Calculated properties

Calculations on Ti on Hf's site next to a vacancy of O in HfO2 in Pca21 (charge -1, spin 1/2, on the O site with 4 Hf at a mean 2.18 Å, about C1 symmetry, nucleus: Hf with 7 O at 2.03 to 2.25 Å, 3.91 Å from the atom with the most spin) with r2SCAN on HSE06 geometries (remark: the electron may be partly the host's own) yield a Voronoi spin population of the atom of 0.004 electrons.
With r2SCAN on HSE06 geometries, we obtain for the hafnium-fluorine pair (Hf_{Zr}–F_{O}) in monoclinic zirconium dioxide in P2₁/c (charge 0, spin 1/2, on the O site with 3 Zr at a mean 2.09 Å, about C1 symmetry, nucleus: Zr with 7 O at 2.04 to 2.28 Å, 3.37 Å from the atom with the most spin) a Voronoi spin population of the atom of 0.050 electrons.
With PBEsol on HSE06 geometries, we obtain for a substitutional tungsten impurity at the silicon site in 3C-silicon carbide (3C polytype, charge +1, spin 1/2, about D2d symmetry, nucleus: Si with 4 C at 1.88 to 1.89 Å, 4.36 Å from the atom with the most spin, mean of 4 alike) (remark: not a gapped ground state in this method) a Voronoi spin population of the atom of 0.002 electrons.
Calculations on the fluorine-vacancy pair (Fᵢ–Va_{Ge}) in diamond-cubic germanium (at the measured lattice, charge -1, spin 1, about Cs symmetry, nucleus: Ge with 4 Ge at 2.45 to 2.50 Å, 2.5 Å from the atom with the most spin, mean of 2 alike) with r2SCAN on HSE06 geometries (remark: the ground state is unsure; probably depends on the cell's size) yield a Voronoi spin population of the atom of 0.040 electrons.
With r2SCAN on HSE06 geometries, we obtain for a substitutional platinum impurity at the gallium site in beta-gallium(III) oxide in C2/m (charge 0, spin 1/2, on the Ga site with 6 O at a mean 2.00 Å, about C1 symmetry, nucleus: Ga with 6 O at 1.94 to 2.06 Å, 3.1 Å from the atom with the most spin) a Voronoi spin population of the atom of -0.001 electrons.
Calculations on the scandium-cadmium pair (Sc_{Ga}–Cd_{Ga}) in wurtzite gallium nitride (charge 0, spin 1/2, about Cs symmetry, nucleus: Sc with 4 N at 2.04 to 2.07 Å, part of the defect, 5.2 Å from the atom with the most spin) with DD-PBE0 on HSE06 geometries yield a Voronoi spin population of the atom of 0.006 electrons.
Calculations on a substitutional vanadium impurity at the titanium site in rutile titanium dioxide in P4₂/mnm (charge 0, spin 1/2, about C2v symmetry, nucleus: Ti with 6 O at 1.90 to 2.01 Å, 2.92 Å from the atom with the most spin, mean of 2 alike) with r2SCAN on HSE06 geometries (remark: its structure isn't quite that of the measured centre) yield a Voronoi spin population of the atom of 0.012 electrons.
Calculations on a substitutional mercury impurity at the tin site in tetragonal rutile tin dioxide (charge +1, spin 1/2, about C2h symmetry, nucleus: Hg with 6 O at 2.04 to 2.21 Å, part of the defect, 2.21 Å from the atom with the most spin) with HSE06 hybrid DFT yield a Voronoi spin population of the atom of 0.159 electrons, a net s-electron spin within the atom's projector augmented-wave sphere of -0.017 electrons, a l = 1 component of the spin population in the atom's PAW sphere of -0.022 electrons and a d-orbital spin population in the atom's PAW sphere of 0.185 electrons.
Calculations on a substitutional hafnium impurity at the gallium site in 3C-gallium phosphide (charge -1, spin 1, about C3v symmetry, nucleus: P with 3 Ga at 2.34 Å and 1 Hf at 2.48 Å, 2.48 Å from the atom with the most spin, mean of 3 alike) with PBEsol on HSE06 geometries yield a Voronoi spin population of the atom of 0.073 electrons.
Calculations on Hf on La's site next to a vacancy of La in hexagonal La2O3 in P-3m1 (charge -1, spin 1/2, about C1 symmetry, nucleus: La with 7 O at 2.35 to 2.77 Å, 2.5 Å from the atom with the most spin) with DD-PBE0 on HSE06 geometries (remark: this charge is never the stable one; not fully relaxed) yield a Voronoi spin population of the atom of 0.011 electrons.
Calculations on the molybdenum-gallium pair (Mo_{In}–Ga_{In}) in bixbyite indium(III) oxide (charge +1, spin 1, on the In site with 6 O at a mean 2.18 Å and the In site with 6 O at a mean 2.19 Å, about C1 symmetry, nucleus: Mo with 6 O at 2.00 to 2.17 Å, part of the defect and with the most spin) with PBEsol on HSE06 geometries (remark: not a gapped ground state in this method) yield a Voronoi spin population of the atom of 1.306 electrons.
Calculations on the phosphorus-fluorine pair (P_{Si}–F_{O}) in zircon (ZrSiO₄) (charge -1, spin 1/2, about C1 symmetry, nucleus: P with 3 O at 1.62 to 1.65 Å, part of the defect, 3.06 Å from the atom with the most spin) with HSE06 hybrid DFT (remark: this charge is never the stable one) yield a Voronoi spin population of the atom of 0.041 electrons, a net s-electron spin within the atom's projector augmented-wave sphere of 0.011 electrons, a l = 1 component of the spin population in the atom's PAW sphere of 0.005 electrons and a d-orbital spin population in the atom's PAW sphere of 0.005 electrons.
Calculations on the vacancy-silicon pair (Va_{Ga}–Si_{Ga}) in zinc-blende gallium arsenide in F4̄3m (charge 0, spin 1, about C1 symmetry, nucleus: Ga with 4 As at 2.45 to 2.52 Å, 5.95 Å from the atom with the most spin) with r2SCAN on HSE06 geometries (remark: the ground state is unsure) yield a Voronoi spin population of the atom of 0.024 electrons.
Calculations on a substitutional zinc impurity at the yttrium site in cubic yttria in Ia3̄ (charge 0, spin 1/2, on the Y site with 6 O at a mean 2.28 Å, about C1 symmetry, nucleus: Zn with 4 O at 2.00 to 2.21 Å, part of the defect, 2.86 Å from the atom with the most spin) with DD-PBE0 on HSE06 geometries (remark: a lower, rearranged state exists) yield a Voronoi spin population of the atom of -0.003 electrons.
With DD-PBE0 on HSE06 geometries, we obtain for Se on Si's site next to interstitial H in diamond cubic Si in Fd-3m (charge 0, spin 1/2, about C3v symmetry, nucleus: Si with 1 H at 1.53 Å and 3 Si at 2.33 Å, 4.59 Å from the atom with the most spin) (remark: the cell is far too small for this state) a Voronoi spin population of the atom of 0.006 electrons.
With r2SCAN on HSE06 geometries, we obtain for a substitutional niobium impurity at the aluminum site in alpha-aluminum oxide (charge +1, spin 1/2, about C1 symmetry, nucleus: O with 3 Al at 1.86 to 1.99 Å and 1 Nb at 2.01 Å, 2.01 Å from the atom with the most spin) a Voronoi spin population of the atom of 0.063 electrons.